Formula  Space group  System  Theory  Remark  CBM depth below vacuum [eV]  measured
W₂Mo₂S₅Se₃  Cm, No. 8  nanosheet, 1-layer  PBE+D3(BJ)  doubtful  3.69  -
HfSe2  -  sheet  TPSS  -  4.98  -
B₂NP(11-20) surface  R3m, No. 160  t_film = 8.7 Å  DFT (PBEsol)  -  4.70  -
WMo₂S₆  -  nanosheet  DFT (PBE)  -  4.23  -
In2PBr  Pmn21  sheet, 1 layer  PBE+D3(BJ)  -  5.24  -
hexagonal GaTe  -  nanosheet, N = 2 layers  PBE+D3  -  4.07  -
diamond-cubic Ge(111) surface  -  9.9 Å thick hydrogen-passivated film  DFT (PBEsol)  -  4.02  -
In₂SeS  P-3m1, No. 164  nanosheet, N = 3 layers  HSE06@PBE  doubtful  4.66  -
CaF₂(010) surface  Pnma, No. 62  t_film = 3.6 Å  DFT (PBEsol)  -  1.57  -
SiGe  C2/c  (010) surface, 11.8 Å film, hydrogen-capped  DFT (r2SCAN)  -  3.44  -
Hg₂SeTe(11-20) surface  P3m1, No. 156  t_film = 4.4 Å  DFT (PBEsol)  -  3.68  -
3R-MoS2  R3m  sheet, 1 layer  DFT (r2SCAN)  -  4.20  MoS2 (P63/mmc): electron affinity = 4 eV
Sc₄AlN₅(110) surface  I4/mmm, No. 139  t_film = 4.5 Å  DFT (PBE)  -  2.66  -
Ge₂Sb₂Se₅  P-3m1, No. 164  nanosheet, N = 2 layers  rev-vdW-DF2  -  4.88  -
Sn₂SeTe(11-20) surface  R-3m, No. 166  t_film = 8.7 Å  HSE06@PBE  -  3.75  -
Al₂GeSiO₇(010) surface  Cm, No. 8  t_film = 7.8 Å  WC  -  4.40  -
MoSeTe  P-3m1, No. 164  nanosheet, N = 3 layers  HSE06@PBE  doubtful  3.38  -
Sb4S3Se3  Pmn21  sheet, 2 layers  PBE0@PBE  -  3.79  -
NaAsF6  Fm-3m  (001) surface, 12.1 Å film  DFT-LDA  -  5.07  -
CdZnSe₂(11-20) surface  P3m1, No. 156  t_film = 4.1 Å  DFT (PBEsol)  -  3.59  -
cassiterite (SnO₂)  -  (100) facet, t_film = 9.5 Å  revPBE  -  6.24  SnO2 (P42/mnm): electron affinity = 4.5 eV
C(10-11) surface  R-3, No. 148  10.2 Å thick hydrogen-passivated film  DFT (PBEsol)  -  1.01  -
alpha-TeI  -  nanosheet, 1-layer  PBE0@PBE  -  4.04  -
matlockite-type BaFCl(100) surface  P4/nmm, No. 129  t_film = 8.7 Å  DFT (PBE)  -  1.18  -
GaAl4P3As2  Imm2  (100) surface, 5.9 Å film  revPBE  -  4.95  -
TiSn₃S₇Se  Cm, No. 8  nanosheet, N = 2 layers  DFT (PBEsol)  doubtful  6.09  -
Pt₄SeS₇  -  neutral V_S center (site 3 of 3) in a sheet, 36 atoms/cell  hybrid DFT (HSE06)  doubtful  5.02  -
InGaS2  R3m  sheet, 3 layers  revPBE+D3(BJ)  doubtful  4.91  -
α-quartz SiO₂(0001) surface  P3₁21, No. 152  t_film = 11.0 Å  DFT (PBEsol)  -  4.73  SiO2 (phase not stated): electron affinity = 0.9 eV
TaSiC₂(11-20) surface  R3m, No. 160  t_film = 6.4 Å  DFT (PBEsol)  -  4.15  -
thenardite (Na₂SO₄)  -  (001) facet, t_film = 15.6 Å  DFT (PBE)  -  2.23  -
InGaAs₂(11-20) surface  P3m1, No. 156  t_film = 4.1 Å  DFT (PBE)  -  3.67  -